ThAgPO in P4/nmm / DFT (PBEsol) / density of states N(E) averaged over approximately EF ± 0.2 eV: 0.027 states/eV per atom